Within LDA, InGaAs2 in P4/mmm is found to have a computed electronic band gap of 0.00 eV. When Ga0.5In0.5As (alloy) is measured, the band gap is 0.8 eV (polycrystal, 100 K, direct, n = 5e16 to 2.5e18 cm-3, photoconductivity).